Computed values

V5Au intermetallic (Cmmm, #65), Pd replacing Au, substituted fraction x = 1/4 by r2SCAN → energy of substitution -0.31 eV
In3S4 (indium sulfide) (I4_1/amd, #141), Cr replacing In (6-fold site), substituted fraction x = 1/12 by r2SCAN (remark: doubtful: it includes the strain energy of another functional's geometry) → energy of substitution -1.04 eV
La2YLuO6 (lanthanum yttrium lutetium oxide) (P2_1/c, #14), Ba replacing La, substituted fraction x = 1/8 by MACE-MPA-0+D3(BJ) (machine-learned potential) → energy of substitution 2.68 eV
ordered In0.375Ga0.625As (Fmm2, #42), Sb replacing As (next to 4 Ga), substituted fraction x = 1/16 by PBEsol → energy of substitution 0.45 eV
Au2Zn3Sn2 (P63/mmc), Ga substituting for Sn, 1 in 12 by r2SCAN → energy of substitution -0.28 eV
ordered GaP0.125As0.875 (Cm, #8), Si replacing Ga (site 2 of 8), substituted fraction x = 1/16 by WC (remark: doubtful: it includes the strain energy of another functional's geometry) → energy of substitution 1.23 eV
half-Heusler TaCoSn, P replacing Sn, substituted fraction x = 1/8 by SevenNet-0 (machine-learned potential) → energy of substitution -0.83 eV
FeCo2InN (iron cobalt indium nitride) (P2/m, #10), Al replacing Co, substituted fraction x = 1/12 by MACE-MPA-0 (machine-learned potential) → energy of substitution -0.05 eV
lithium niobite (LiNbO2), Br replacing O, substituted fraction x = 1/16 by HSE06 (remark: doubtful: it includes the strain energy of another functional's geometry) → energy of substitution 5.92 eV
Mn4Ir7Ge6 (manganese iridium germanide) (Im-3m, #229), Ag replacing Ir (6-fold site), substituted fraction x = 1/14 by MACE-MPA-0 (machine-learned potential) (remark: not the ground state) → energy of substitution 2.07 eV
fergusonite LaNbO4, Ag replacing Nb, substituted fraction x = 1/4 by PET-OMat-S (machine-learned potential) (remark: doubtful) → energy of substitution 12.22 eV
SrCO3 (Imm2), B substituting for C, 1 in 8 by r2SCAN → energy of substitution -0.50 eV